Calculated properties

[HSE06] Pt3W [P6_3/mmc, hexagonal]: DOS near EF (about ±0.2 eV) = 0.435 states/eV per atom
[HSE06] Ba5Sr4Mg [P4/mmm], (101) surface, 12.9 Å film (remark: doubtful): DOS near EF (about ±0.2 eV) = 1.291 states/eV per atom
[HSE06] CaIr2Zn4(101) slab [I4/mmm, tetragonal], 12.3 Å thin film: DOS near EF (about ±0.2 eV) = 0.389 states/eV per atom
[PBEsol] Rh3V2(110) slab [Immm, orthorhombic], 8.6 Å thin film: DOS near EF (about ±0.2 eV) = 1.169 states/eV per atom
[LDA] Heusler NbNi2Sn: DOS near EF (about ±0.2 eV) = 0.606 states/eV per atom, mean Fermi speed = 3.869 10⁵ m/s
[r²SCAN] Mg2RhSi [P6_3/mmc, hexagonal]: DOS near EF (about ±0.2 eV) = 0.207 states/eV per atom
[N12] NbSc2Zn(110) slab [P4/mmm, tetragonal], 6.5 Å thin film: DOS near EF (about ±0.2 eV) = 1.276 states/eV per atom
[MS-B86bl] Mo3Nb2Ta(010) slab [Amm2, orthorhombic], 6.4 Å thin film: DOS near EF (about ±0.2 eV) = 1.276 states/eV per atom
[HSE06] YNpSb2 [P4/mmm]: DOS near EF (about ±0.2 eV) = 0.119 states/eV per atom, spin polarisation near the Fermi level = 27.27 %, largest atomic spin magnetic moment = 3.739 μ_B
[PBEsol] Ta3NbC2N2 [P-6m2]: DOS near EF (about ±0.2 eV) = 0.507 states/eV per atom, Voigt–Reuss–Hill shear modulus = 193.8 GPa, Young's modulus (Voigt–Reuss–Hill average) = 485.0 GPa, C11 = 584.1 GPa, C12 = 206.7 GPa, C13 = 132.0 GPa
[MVS] Ca5Pd4Rh(110) slab [P4/mmm, tetragonal], 9.9 Å thin film: DOS near EF (about ±0.2 eV) = 0.385 states/eV per atom
[N12] AgBiSn [R-3m, rhombohedral]: DOS near EF (about ±0.2 eV) = 0.303 states/eV per atom
[r²SCAN] CoPt2Ni3 [P-3m1]: DOS near EF (about ±0.2 eV) = 1.071 states/eV per atom, spin polarisation near the Fermi level = -70.30 %, largest atomic spin magnetic moment = 2.081 μ_B
[HSE06] Al2AuMg8(001) slab [Immm, orthorhombic], 14.3 Å thin film (remark: doubtful): DOS near EF (about ±0.2 eV) = 0.344 states/eV per atom
[rMS-RPBEl] C54 titanium disilicide(110) slab [Fddd, orthorhombic], 6.2 Å thin film: DOS near EF (about ±0.2 eV) = 0.450 states/eV per atom
[vdW-DF3-opt1] Mo3Ta4(100) slab [C2/m, monoclinic], 15.2 Å thin film: DOS near EF (about ±0.2 eV) = 0.802 states/eV per atom
[HISS] Al5Ni2RuTi2 [P4/mmm, tetragonal]: DOS near EF (about ±0.2 eV) = 0.362 states/eV per atom
[PBEsol] CaInMg(001) slab [P4/nmm, tetragonal], 16.4 Å thin film (remark: doubtful): DOS near EF (about ±0.2 eV) = 0.571 states/eV per atom
[PBEsol] Al5CuRu4(110) slab [P4/mmm, tetragonal], 8.5 Å thin film: DOS near EF (about ±0.2 eV) = 0.705 states/eV per atom
[AM05] As2PtRb4 [R-3m, rhombohedral]: DOS near EF (about ±0.2 eV) = 0.981 states/eV per atom
[TASK] Nb3CN2 [P21], (010) surface, 15.6 Å film: DOS near EF (about ±0.2 eV) = 0.333 states/eV per atom
[HSE06] Al2NiTa [P4/mmm, tetragonal]: DOS near EF (about ±0.2 eV) = 0.300 states/eV per atom, mean Fermi speed = 6.102 10⁵ m/s
[PBEsol] AsNV2(11-20) slab [P6_3/mmc, hexagonal], 7.6 Å thin film: DOS near EF (about ±0.2 eV) = 0.799 states/eV per atom
[r²SCAN+rVV10] Ti2Ru [I4/mmm], (100) surface, 4.6 Å film: DOS near EF (about ±0.2 eV) = 1.305 states/eV per atom
[PBEsol] AlMoRh2(110) slab [P4/mmm, tetragonal], 4.0 Å thin film: DOS near EF (about ±0.2 eV) = 1.077 states/eV per atom
[PBEsol] MoCo5 [P-62m], (10-10) surface, 3.8 Å film: DOS near EF (about ±0.2 eV) = 1.671 states/eV per atom, spin polarisation near the Fermi level = -43.66 %, largest atomic spin magnetic moment = 1.454 μ_B
[r²SCAN] Ru5Ir [P-62m]: DOS near EF (about ±0.2 eV) = 0.741 states/eV per atom
[TASK] PdZn5 [Amm2, orthorhombic]: DOS near EF (about ±0.2 eV) = 0.231 states/eV per atom
[PBEsol] GaNTi3(100) slab [P4/mbm, tetragonal], 8.5 Å thin film: DOS near EF (about ±0.2 eV) = 1.037 states/eV per atom
[HSE06] Ta6V7(10-11) slab [R-3m, rhombohedral], 8.5 Å thin film: DOS near EF (about ±0.2 eV) = 0.723 states/eV per atom
[PBEsol] BaRuRhP2 [I-4m2]: DOS near EF (about ±0.2 eV) = 0.391 states/eV per atom, Voigt–Reuss–Hill shear modulus = 56.32 GPa, Young's modulus (Voigt–Reuss–Hill average) = 142.4 GPa, C11 = 225.6 GPa, C12 = 90.54 GPa, C13 = 53.22 GPa
[HISS] CuHf5Rh4 [P4/mmm, tetragonal]: DOS near EF (about ±0.2 eV) = 0.520 states/eV per atom